Calculated properties

formula & space group & case & theory & remark & result & measured \\
\hline
hollandite-type manganese dioxide & - & - & DFT-HSE06 & not the ground state & calculated bandgap energy 3.0 eV & band gap 1.3 eV (α) \\
Ga1 In1 Te3(010) slab & Cc & film thickness 6.4 Å & DFT-HSE06 & - & average nearest-neighbor distance 2.631 Å; separation of the film's two opposite outermost atomic planes 5.289 Å; shortest nearest-neighbor distance 2.582 Å & - \\
Al1 Mo1 V2 & P4$_{2}$/mmc & W atom occupying a Mo lattice site, 25% W-doped & DFT-PBEsol & - & density of states within about 0.4 eV of the Fermi energy 1.159 states/eV per atom & - \\
Al8 Mo3 & C2/m & Sb atom occupying a Mo lattice site (11-fold site), site fraction 1/9 & DFT-HSE06 & doubtful: the cell isn't fully relaxed & substitution energy E$_{sub}$ 3.7 eV & - \\
Rh3In4 & R-3m & (0001) surface, 14.5 Å film & MVS & - & work function 4.2 eV & - \\
In1 K1 P1 & C2/m & - & DSH & - & calculated largest E$_{g}$ near the Fermi energy 1.437 eV; calculated energy of the lowest unoccupied state relative to the highest occupied state 1.437 eV & - \\
Ca2 Pt1 Si1 & R3m & Ir atom occupying a Pt lattice site, site fraction 1/7 & BEEF-vdW & doubtful: it includes the strain energy of another functional's geometry & substitution energy E$_{sub}$ 0.6 eV & - \\
Fe5 Ga1(100) slab & C2/m & film thickness 3.4 Å & DFT-r2SCAN & - & density of states within about 0.2 eV of the Fermi energy 0.669 states/eV per atom; largest local magnetic moment (spin contribution) 3.042 μ_B & - \\
S4 V1 Zr1 & Pc & - & MGGAC & - & density of states within about 0.4 eV of the Fermi energy 0.172 states/eV per atom; degree of spin polarisation around E$_{F}$ 85.47 %; largest local magnetic moment (spin contribution) 1.335 μ_B & - \\
plutonium oxychloride(100) slab & P4/nmm & film thickness 5.9 Å & DFT-r2SCAN & - & E$_{vac}$ − E$_{CBM}$ 2.7 eV & - \\
V3Pt4Ni & Pmmm & neutral V-on-Ni antisite, 32-atom cell & DFT-r2SCAN & - & average displacement of first-nearest-neighbor atoms away from the defect site 0.003 Å; max. displacement of host atoms 0.046 Å & - \\
ordered Sn$_{0.0625}$Si$_{0.4375}$Ge$_{0.5}$ & Amm2 & neutral Sn antisite on the Si site (site 2 of 4), 32-atom supercell, referenced to the pure elements & DFT-r2SCAN & - & ΔE$_{f}$ 0.3 eV & - \\
InVSe2 & P-6m2 & Zn substituting for In, 1 in 9 & DFT-r2SCAN & - & substitution energy E$_{sub}$ 0.7 eV & - \\
hexagonal Pd2Ge & P-62m & - & DFT-r2SCAN & - & elastic modulus C$_{33}$ 164.5 GPa; elastic modulus C$_{44}$ 81.97 GPa; Poisson's ratio ν$_{H}$ in the Hill approximation 0.389; aggregate compressional wave velocity V$_{P}$ 4.580 km s⁻¹; transverse wave speed c$_{T}$ in a polycrystalline solid 1.952 km s⁻¹; θ$_{D}$^el 266.2 K & - \\
C7 Si6 Ta1 & R3m & - & HSE03 & doubtful: the average over energy may be far from the value at the Fermi level itself, and can even change the other way & density of states within about 0.4 eV of the Fermi energy 0.121 states/eV per atom & - \\
durangite (NaAlAsO$_{4}$F) & - & (010) surface plane, film thickness 8.5 Å & DFT-r2SCAN & - & ionization potential (IP) 4.5 eV & - \\
Mg1 O3 Sn2 & Pmmn & - & rVV10 & - & calculated bandgap energy 1.1 eV & - \\
B1 Ba1 Cu1 Se3(001) slab & C2/m & film thickness 21.2 Å & vdW-DF & - & γ$_{surf}$ 0.2 J m-2 & - \\
Al5 P1 Ru6(001) slab & Immm & film thickness 6.3 Å & DFT-r2SCAN & - & average nearest-neighbor distance 2.493 Å; separation of the film's two opposite outermost atomic planes 4.484 Å; shortest nearest-neighbor distance 2.429 Å & - \\
Ca1 O6 Ru2 & P-31m & - & PBEsol+DMFT & - & largest local d moment surviving at long times in the paramagnet 0.864 μ_B; instantaneous d-shell moment (maximum over sites) 1.888 μ_B & - \\
ScTeSe4 & C2/m & sheet, 1 layer & mBEEF & doubtful: it includes the strain energy of another functional's geometry & E$_{f}$ -0.6 eV atom⁻¹ & - \\
Ga1 Ge1 Mn1 & P4/nmm & As atom occupying a Ga lattice site, site fraction 1/8 & DFT-HSE06 & - & density of states within about 0.4 eV of the Fermi energy 0.323 states/eV per atom; degree of spin polarisation around E$_{F}$ -29.96 %; net spin magnetic moment per cell 24.62 μ_B; largest local magnetic moment (spin contribution) 3.398 μ_B & - \\
Al3 Co1 Ni1 Rh1 & P4mm & Pt atom occupying a Rh lattice site, site fraction 1/4 & DFT-PBEsol & - & substitution energy E$_{sub}$ 0.3 eV & - \\
O4 Pd1 Sr2 & Pbam & - & r2SCAN+D3(BJ)-ATM & - & E$_{f}$ -2.0 eV atom⁻¹ & - \\
Ba1 Pt1 Si3(100) slab & I4mm & film thickness 11.0 Å & DFT-r2SCAN & - & γ$_{surf}$ 0.9 J m-2 & - \\
As1 Au2 Pd10 Sb1 & I4/mmm & - & SevenNet-l3i5 (machine-learned potential) & - & V/N 17 Å³/atom & - \\
Sr3Mg2Au3Sn & Amm2 & (010) surface, 20.2 Å film & r2SCAN+SOC & doubtful: it includes the strain energy of another functional's geometry & γ$_{surf}$ 0.8 J m-2 & - \\
Al1 Ga2 N3 & P-4m2 & neutral Ga-site vacancy (site 2 of 3), 48-atom supercell, referenced to the pure elements & r2SCAN+D4 & doubtful: it includes the strain energy of another functional's geometry & ΔE$_{f}$ 8.0 eV & - \\
CoTeS2 & R-3m & neutral Co-on-S antisite, 28-atom cell, from the pure elements & PET-OMat-S (machine-learned potential) & - & ΔE$_{f}$ 2.0 eV & - \\
ZrCoSi & Pnma & Ga substituting for Si, 1 in 8 & DFT-r2SCAN & - & lattice parameter a 6.467 Å; b lattice parameter 3.871 Å; unit-cell edge length c 7.068 Å; ⟨d$_{NN}$⟩ (dopant site, 9-fold coordination) 2.634 Å; volume change per atom 0.774 % & - \\
Al3 As4 Ga2 P1(010) slab & Imm2 & film thickness 8.0 Å & DFT (LDA) & - & ionization potential (IP) 5.3 eV & - \\
Cs1 K1 Se1 & P4/nmm & - & DFT-r2SCAN & - & elastic modulus C$_{44}$ 5.68 GPa; Poisson's ratio ν$_{H}$ in the Hill approximation 0.314; aggregate compressional wave velocity V$_{P}$ 2.672 km s⁻¹; transverse wave speed c$_{T}$ in a polycrystalline solid 1.392 km s⁻¹; θ$_{D}$^el 135.5 K & - \\